Q: What does HSE06 ΔSCF on r2SCAN+rVV10 geometries give for a surface O atom (bonded to 2 Al, and to Si of the adsorbate; level with the adsorbate-free surface's top heavy atom; one of 2 alike) beside the adsorbed product of the step O-H* + O-SiHCl2* → (O)2SiHCl* + HCl (earlier: SiHCl3 binds at O-H and loses Cl as HCl) on hydroxyl-terminated α-Al2O3(0001) at a bridging OH coverage of 15.3 nm⁻² (adsorption density 0.73 nm⁻²) (remark: its lab check passed, but had no case like this; the product may have lower forms)?
A: The core-level O 1s binding energy (from the vacuum level of the adsorbate-free surface, calibrated to one measured line) is 535.05 eV and the core-level O 1s binding-energy shift (relative to the substrate's own line) is 0.89 eV.

Q: What does r2SCAN + transition-state theory with a kT/h prefactor give for regular O site near the interface between amorphous InGaZnO4 and amorphous HfO2 on top of it (5.6 Å into the amorphous HfO2 from interface 2, total charge +1, reaction: O-H → H on another O, sought towards the channel's middle) (remark: one path at one site in one model; not checked against measurements)?
A: The log10 of the zero-point-corrected forward rate per second (at 125 °C) is 0.6, the log10 of the zero-point-corrected forward rate per second (at 400 °C) is 5.9, the log10 of the zero-point-corrected reverse rate per second (at 125 °C) is -4.8 and the log10 of the zero-point-corrected reverse rate per second (at 400 °C) is 2.7.

Task: estimate the LAK on r2SCAN geometries result for a Ga atom (neighbours O at 1.79, 1.85 and 1.87 Å; H at 1.64 Å; nearest metal Zn at 3.01 Å; 1.64 Å from the defect) at an O vacancy holding one H (charge 0; as H on metal; the missing O was bonded to 2 Ga and 1 Zn; nearest metals Ga at 1.7 Å, Ga at 1.9 Å, Zn at 2.3 Å, Zn at 3.0 Å and Zn at 3.3 Å) in amorphous Ga-Zn oxide (Ga:Zn = 1:1) (remark: not checked against measurements; a learned potential made the glass; it may ionize in a larger cell; the isotropic part lacks core polarization; this form is never the stable one in HSE06).
Answer: isotropic ⁶⁹Ga hyperfine coupling 639 MHz, principal ⁶⁹Ga hyperfine value (smallest in size) 608 MHz, principal ⁶⁹Ga hyperfine value (middle in size) 609 MHz and principal ⁶⁹Ga hyperfine value (largest in size) 701 MHz

Task: estimate the r2SCAN result for Be on Si's site next to N on C's site in 4H-SiC [P63mc] (4H polytype, charge -1, on the Si site with 4 C at 1.89 to 1.90 Å and the C site with 4 Si at 1.88 to 1.90 Å, atom: Si with 1 N at 1.82 Å and 3 C at 1.88 to 1.89 Å, 1.8 Å from the defect).
Answer: Bader charge of Si (ground state) 2.79 e and change in the Bader charge of Si (from the perfect crystal) 0.05 e